{"compound": "low-cristobalite SiO2(101) with 4.9 single silanol groups per square nanometre", "system": "reaction O-WF5* + GeH4 → O-WHF4* + GeH3F (ligand swap with a co-reactant; following O-H* + WF6 → O-WF5* + HF; the grafted W is bonded to one O of the surface), slab model with a 1.63 nm² lateral cell", "method": "transition-state theory on RPBE//r2SCAN+rVV10", "remark": "not checked against measurements; the products lie above the transition state", "log10 of the rate of crossing the barrier in s⁻¹ (from the gas at 1 Torr, per free site, 100 °C)": -23.9, "log10 of the rate of crossing the barrier in s⁻¹ (from the gas at 1 Torr, per free site, 200 °C)": -18.6, "log10 of the rate of crossing the barrier in s⁻¹ (from the gas at 1 Torr, per free site, 300 °C)": -15.0, "log10 of the rate of crossing the barrier in s⁻¹ (from the gas at 1 Torr, per free site, 400 °C)": -12.5}
{"compound": "H/Si(111) at a coverage of one H on every top-layer Si atom", "system": "etch step (*Si)GeH2F + H2O(g) → *SiH + GeH2F(OH)(g) (H2O breaking the last Ge-Si back bond), simulation box with 1.15 nm² in-plane area", "method": "transition-state theory on r2SCAN+rVV10", "remark": "this method missed its lab check on barriers", "log10 of the rate of crossing the barrier in s⁻¹ (from the gas at 1 Torr, per free site, 25 °C)": -20.9, "log10 of the rate of crossing the barrier in s⁻¹ (from the gas at 1 Torr, per free site, 250 °C)": -11.0, "log10 of the rate of crossing the barrier in s⁻¹ (from the gas at 1 Torr, per free site, 600 °C)": -5.5, "log10 of the rate constant of crossing the barrier in s⁻¹ (from the adsorbed state, 25 °C)": -16.0, "log10 of the rate constant of crossing the barrier in s⁻¹ (from the adsorbed state, 250 °C)": -4.3, "log10 of the rate constant of crossing the barrier in s⁻¹ (from the adsorbed state, 600 °C)": 2.0}
{"compound": "clean Si(001) 2×1", "system": "reaction PH3(g) → PH2* + H* (dissociative adsorption) at neighbouring atoms of two dimers in one row (bare Ge and bare Ge), slab model with a 2.36 nm² lateral cell", "method": "transition-state theory on HSE06-D3(BJ)//r2SCAN+rVV10", "remark": "r2SCAN+rVV10 missed its lab check on barriers; a higher saddle may lie on the way; the path was followed in a higher electronic state", "log10 of the rate of crossing the barrier in s⁻¹ (from the gas at 1 Torr, per free site, 400 °C)": 3.7, "log10 of the rate of crossing the barrier in s⁻¹ (from the gas at 1 Torr, per free site, 600 °C)": 3.5, "log10 of the rate of crossing the barrier in s⁻¹ (from the gas at 1 Torr, per free site, 800 °C)": 3.3, "log10 of the rate of crossing the barrier in s⁻¹ (from the gas at 1 Torr, per free site, 1000 °C)": 3.3}
{"compound": "otherwise H-covered 4H-SiC(000-1)", "system": "reaction SiCl3CH3(g) → SiCl2CH3* + Cl* (dissociative adsorption) at two neighbouring top atoms (bare C and bare C), slab model with a 0.98 nm² lateral cell", "method": "transition-state theory on RPBE//r2SCAN+rVV10", "remark": "r2SCAN+rVV10 missed its lab check on barriers; a spin crossing wasn't calculated", "log10 of the rate of crossing the barrier in s⁻¹ (from the gas at 1 Torr, per free site, 1100 °C)": -4.6, "log10 of the rate of crossing the barrier in s⁻¹ (from the gas at 1 Torr, per free site, 1350 °C)": -3.6, "log10 of the rate of crossing the barrier in s⁻¹ (from the gas at 1 Torr, per free site, 1600 °C)": -2.8}
{"compound": "(0001) face of beta-Si3N4 carrying 6.0 NH2 and 6.0 NH groups per square nanometer", "system": "etch step (*N)2(*NH)Si(OH) + H2O(g) → (*N)2Si(OH)2···*NH2 (H2O adding across the Si-N back bond (to *NH), with a neighbouring group of the surface as the proton's relay), simulation box with 1.50 nm² in-plane area", "method": "transition-state theory on HSE06-D3(BJ)//r2SCAN+rVV10 with a CCSD(T) cluster correction", "remark": "r2SCAN+rVV10 missed its lab check on barriers", "log10 of the rate of crossing the barrier in s⁻¹ (from the gas at 1 Torr, per free site, 25 °C)": -28.3, "log10 of the rate of crossing the barrier in s⁻¹ (from the gas at 1 Torr, per free site, 250 °C)": -15.7, "log10 of the rate of crossing the barrier in s⁻¹ (from the gas at 1 Torr, per free site, 600 °C)": -8.9, "log10 of the rate constant of crossing the barrier in s⁻¹ (from the adsorbed state, 25 °C)": -26.0, "log10 of the rate constant of crossing the barrier in s⁻¹ (from the adsorbed state, 250 °C)": -10.2, "log10 of the rate constant of crossing the barrier in s⁻¹ (from the adsorbed state, 600 °C)": -1.9}
{"compound": "clean Ge(001)-(2×1) under +1.5% biaxial strain", "system": "reaction SiH2Cl2(g) → SiHCl2* + H* (dissociative adsorption) at the two atoms of one dimer (bare Ge and bare Ge), slab model with a 2.64 nm² lateral cell", "method": "transition-state theory on RPBE//r2SCAN+rVV10", "remark": "r2SCAN+rVV10 missed its lab check on barriers", "log10 of the rate of crossing the barrier in s⁻¹ (from the gas at 1 Torr, per free site, 300 °C)": -5.3, "log10 of the rate of crossing the barrier in s⁻¹ (from the gas at 1 Torr, per free site, 400 °C)": -4.3, "log10 of the rate of crossing the barrier in s⁻¹ (from the gas at 1 Torr, per free site, 500 °C)": -3.6}
{"compound": "In-substituted bare GaN(10-10) (single In, nearest same-type top-layer site not bonded to the reaction site)", "system": "reaction Ga(CH3)3(g) → Ga(CH3)2* + CH3* (dissociative adsorption; Ga(CH3)2 goes to the N atom and CH3 to the Ga atom) at two bonded surface atoms (bare Ga and bare N), slab model with a 1.32 nm² lateral cell", "method": "transition-state theory on rev-vdW-DF2//r2SCAN+rVV10", "remark": "r2SCAN+rVV10 missed its lab check on barriers", "log10 of the rate of crossing the barrier in s⁻¹ (from the gas at 1 Torr, per free site, 1100 °C)": 4.0}